DFT results

ordered HfSSe0.5Te0.5 in P1, substitutional P impurity at the S site (site 2 of 4), 1 in 8; r2SCAN+D3(BJ)-ATM; density of states within about 0.4 eV of the Fermi level: 0.210 states/eV per atom
Ir1 Ni1 in R-3m, substitutional Pt impurity at the Ni site, 1 in 16; PBEsol; density of states within about 0.4 eV of the Fermi level: 1.527 states/eV per atom
Bi5 In1 La2 in Cmmm, substitutional Hg impurity at the In site, 1 in 4; PBEsol; density of states within about 0.4 eV of the Fermi level: 0.597 states/eV per atom
Al2 Pd3 Y1 in P6_3/mmc, neutral Al vacancy, 36-atom cell; HSE06; density of states within about 0.4 eV of the Fermi level: 0.362 states/eV per atom
Co3 Fe2 Pd3 in P-4m2, substitutional Ru impurity at the Co site (next to 2 Co, 4 Fe and 6 Pd), 1 in 12; PBEsol; density of states within about 0.4 eV of the Fermi level: 0.914 states/eV per atom; spin polarisation near the Fermi level: -41.42 %; net spin moment of the cell: 45.89 μB; largest spin moment on one atom: 3.059 μB
Ni1 O2 Sb1 in C222_1, neutral Ni antisite on the Sb site, 32-atom cell; HSE06; density of states within about 0.4 eV of the Fermi level: 0.081 states/eV per atom; spin polarisation near the Fermi level: -93.27 %; net spin moment of the cell: 11 μB; largest spin moment on one atom: 1.636 μB
Hf1 P2 Sc2 in P4/mbm, substitutional Te impurity at the P site, 1 in 16; HSE06; density of states within about 0.4 eV of the Fermi level: 0.542 states/eV per atom
Mo1 Se2 Te2 V1 in P-6m2, substitutional Ga impurity at the vanadium site, 1 in 4; MVS; density of states within about 0.4 eV of the Fermi level: 0.478 states/eV per atom; spin polarisation near the Fermi level: 27.29 %; largest spin moment on one atom: 1.204 μB
AgIn6Bi in P4/mmm; r2SCAN+SOC; density of states within about 0.4 eV of the Fermi level: 0.416 states/eV per atom
Ca1 Ge1 Pt1 in P2_1/c, substitutional Al impurity at the Ge site, 12.5% Al; OFR2 (remark: doubtful: the average over energy may be far from the value at the Fermi level itself, and can even change the other way); density of states within about 0.4 eV of the Fermi level: 0.289 states/eV per atom
Ca1 Ge2 Zn6 in P4/mmm; PBEsol; density of states within about 0.4 eV of the Fermi level: 0.260 states/eV per atom
Mg1 Pd9 Ti2 in P4/mmm, neutral Ti vacancy, 48-atom cell; PBEsol; density of states within about 0.4 eV of the Fermi level: 0.750 states/eV per atom
N2 P1 Sn1 Ti4 in P-6m2, substitutional Zr impurity at the Ti site (site 2 of 2), 1 in 16; r2SCAN; density of states within about 0.4 eV of the Fermi level: 0.508 states/eV per atom
Sr2TiRuO6 in P4/mmm; PBEsol; density of states within about 0.4 eV of the Fermi level: 0.357 states/eV per atom
Al2 Cu1 Y1 in C2/m, substitutional Ta impurity at the Y site (20-fold site), 1 in 9; r2SCAN+SOC; density of states within about 0.4 eV of the Fermi level: 0.465 states/eV per atom
Y3GeTe2 in C2/m, Hf substituting for Y (site 2 of 2), 1 in 18; rev-vdW-DF2; density of states within about 0.4 eV of the Fermi level: 0.354 states/eV per atom
rock-salt manganese mononitride in Fm-3m, substitutional H impurity at the N site, 1 in 16; TM (remark: not the ground state); density of states within about 0.4 eV of the Fermi level: 0.579 states/eV per atom; spin polarisation near the Fermi level: 8.53 %; net spin moment of the cell: 51.11 μB; largest spin moment on one atom: 3.226 μB
Sn1 Ti2 in P6_3/mmc, substitutional Ta impurity at the Ti site (11-fold site), 1 in 24; PBEsol; density of states within about 0.4 eV of the Fermi level: 0.929 states/eV per atom
Ag1 Pt1 Y2 in P4/mmm, substitutional Al impurity at the Pt site, 1 in 8; r2SCAN; density of states within about 0.4 eV of the Fermi level: 0.612 states/eV per atom
As2 Fe1 U1 in P4/nmm, substitutional Co impurity at the Fe site, 25% Co; TASK (remark: doubtful: the cells may be in different spin or electronic states, so their differences needn't come from the stated change); density of states within about 0.4 eV of the Fermi level: 1.078 states/eV per atom; spin polarisation near the Fermi level: 17.30 %; net spin moment of the cell: 10.78 μB; largest spin moment on one atom: 2.195 μB
Ag7 Sn1 in Fm-3m; PBEsol+D3(BJ) (remark: doubtful); density of states within about 0.4 eV of the Fermi level: 0.300 states/eV per atom
Ca2 Ga1 Pd3 in R-3m, substitutional Ta impurity at the Ca site, 6.25% Ta; LDA; density of states within about 0.4 eV of the Fermi level: 0.463 states/eV per atom
Hf4 N6 Ti1 Zr1 in P-1, substitutional C impurity at the N site (next to 6 Hf), 1 in 12; PBEsol; density of states within about 0.4 eV of the Fermi level: 0.323 states/eV per atom
Ca1 La1 Se2 in I4_1/amd, neutral La antisite on the Ca site, 32-atom cell; HSE06; density of states within about 0.4 eV of the Fermi level: 0.316 states/eV per atom
As3 Ca2 Mg5 N2 in I4/mmm, substitutional Si impurity at the As site (12-fold site), 1 in 12; WC; density of states within about 0.4 eV of the Fermi level: 0.398 states/eV per atom
ordered Zr0.5Ti0.5As in R3m, neutral Ti vacancy, 28-atom cell; PBEsol; density of states within about 0.4 eV of the Fermi level: 0.436 states/eV per atom
Ba2 Cu1 Pt1 in R3m, substitutional K impurity at the Ba site (site 1 of 2), 1 in 14; r2SCAN; density of states within about 0.4 eV of the Fermi level: 0.664 states/eV per atom
Ir1 Pt7 in Fm-3m, neutral Pt antisite on the Ir site, 32-atom cell; r2SCAN+SOC; density of states within about 0.4 eV of the Fermi level: 1.353 states/eV per atom
Pt3 Ti2 Zr3 in P6_3/mcm, neutral Ti vacancy, 32-atom cell; HSE06; density of states within about 0.4 eV of the Fermi level: 0.645 states/eV per atom
Zr3AlC2 MAX phase, substitutional Sc impurity at the Zr site (3-fold site), 4.17% Sc; PBEsol; density of states within about 0.4 eV of the Fermi level: 0.338 states/eV per atom
Ag2 Sb1 Sn1 in P2_1/m, neutral Sn vacancy, 32-atom cell; OFR2; density of states within about 0.4 eV of the Fermi level: 0.377 states/eV per atom
Al4 Co1 Ni2 Ti1 in P4/mmm, substitutional Hf impurity at the Ti site, 1 in 4; PBEsol; density of states within about 0.4 eV of the Fermi level: 0.568 states/eV per atom